| crystal | symmetry | system | theory | remark | result |
|---|---|---|---|---|---|
| tetragonal MoLaRa2O6 | I4/mmm | F_O center, 1 in 18 | r2SCAN+SOC | - | electronic DOS in a window of about ±0.4 eV centered on the Fermi energy 0.487 states/eV per atom |
| Ca2Pd3Al4Ge | P-4m2 | Si substituting for Al (site 3 of 3), 25% Si | LAK | - | electronic DOS in a window of about ±0.4 eV centered on the Fermi energy 0.421 states/eV per atom |
| cubic AlGaFe2 | Pm-3m | - | rMS-RPBEl | - | electronic DOS in a window of about ±0.4 eV centered on the Fermi energy 0.837 states/eV per atom; spin polarization around the Fermi energy -60.19 %; largest atomic spin magnetic moment 0.782 μ_B |
| monoclinic BiMnCaSrO6 | Cm | - | AM05 | - | electronic DOS in a window of about ±0.4 eV centered on the Fermi energy 0.219 states/eV per atom; spin polarization around the Fermi energy 17.17 %; largest atomic spin magnetic moment 2.721 μ_B |
| W4C3Si | P63/mmc | N substituting for C (site 1 of 2), 16.7% N | HSE06 hybrid DFT | - | electronic DOS in a window of about ±0.4 eV centered on the Fermi energy 0.414 states/eV per atom |
| trigonal AgPdV2S4 | P-3m1 | neutral vanadium antisite on the Ag site, 32-atom cell | r2SCAN meta-GGA | doubtful | electronic DOS in a window of about ±0.4 eV centered on the Fermi energy 0.487 states/eV per atom; spin polarization around the Fermi energy 13.09 %; total spin magnetic moment of the cell 3.747 μ_B; largest atomic spin magnetic moment 2.791 μ_B |
| monoclinic Ru5Y6Mg | C2/m | - | HSE12s | - | electronic DOS in a window of about ±0.4 eV centered on the Fermi energy 0.461 states/eV per atom |
| monoclinic NiCo6Si7 | C2/m | V_Co⁰ center (site 2 of 3), 28-atom cell | GGA-PBEsol | - | electronic DOS in a window of about ±0.4 eV centered on the Fermi energy 0.587 states/eV per atom; spin polarization around the Fermi energy -9.25 %; total spin magnetic moment of the cell 2.264 μ_B; largest atomic spin magnetic moment 0.608 μ_B |
| rhombohedral Nb2Ta2Hf | R-3m | Ta_Hf⁰ center, 35-atom cell | HSEsol | - | electronic DOS in a window of about ±0.4 eV centered on the Fermi energy 1.094 states/eV per atom |
| MnIr3 | Pm-3m | - | SOGGA | - | electronic DOS in a window of about ±0.4 eV centered on the Fermi energy 0.946 states/eV per atom; spin polarization around the Fermi energy 36.58 %; largest atomic spin magnetic moment 2.302 μ_B |
| SrPd4Si2 | P42/mnm | - | rMGGAC | - | electronic DOS in a window of about ±0.4 eV centered on the Fermi energy 0.452 states/eV per atom |
| tetragonal Zn2Ca2Sr | P4/mbm | - | r2SCAN meta-GGA | - | electronic DOS in a window of about ±0.4 eV centered on the Fermi energy 0.731 states/eV per atom |